Calculated properties

TPSS gives FePdAl2 in P4/mmm, tetragonal an electronic density of states near the Fermi level (within about 0.2 eV) of 0.243 states/eV per atom and an average band velocity magnitude at E_F of 5.501 10⁵ m/s.
r2SCAN meta-GGA predicts that InGa2AlO6 in R-3, rhombohedral (+1.5% biaxial strain in the (0001) plane) has a minimum optical phonon frequency ω_min at the Γ point (imaginary modes negative) of 116.8 cm⁻¹, an average high-frequency dielectric constant of 3.804, a direction-averaged n(0) of 1.950 and a n_e − n_o of -0.172.
HSE06 hybrid DFT predicts that BeCd3S4 in I-42m, tetragonal (remark: doubtful: it includes the strain energy of another functional's geometry) has a formation energy per atom of -0.8 eV/atom.
PET-MAD-S 1.6 (machine-learned potential) gives InGa3BAs5 in Cm, monoclinic a bulk modulus B of 69 GPa.
GGA-PBEsol gives Co2Ni2GeSi in P4mm, tetragonal a single-crystal elastic constant C13 of 160.5 GPa, a single-crystal elastic constant C33 of 346.5 GPa, a single-crystal elastic constant C44 of 39.57 GPa, a maximum site-projected spin moment of 0.360 Bohr magnetons and a ν_H of 0.388.
r2SCAN meta-GGA predicts that In2SnBi2 in C2/m, monoclinic (+1% biaxial strain in the (100) plane) has a minimum optical phonon frequency ω_min at the Γ point (imaginary modes negative) of 10.99 cm⁻¹.
HSE06 hybrid DFT predicts that Fe2Si in P-3m1 (remark: doubtful: the cell's symmetry or starting geometry may have kept it from a lower structure) has a magnetic moment per atom of 1.6 Bohr magnetons per atom.
TM predicts that TaCu in P-6m2, hexagonal has a volume per atom of 15 Å³ per atom.
DFT-LDA gives LiHfCu4 in F-43m, cubic an electronic density of states near the Fermi level (within about 0.2 eV) of 0.571 states/eV per atom.
GGA-PBEsol predicts that Sn6CSi3 in R3m, rhombohedral has a formation energy per atom of 0.3 eV/atom.
GGA-PBEsol predicts that Ba4P2IBr in P2/m has a volume per atom of 38 Å³ per atom.
GGA-PBEsol predicts that Zr2PdAg3In2 in P-4m2 (remark: without LO-TO splitting) has a highest optical phonon frequency at Γ of 197 cm⁻¹.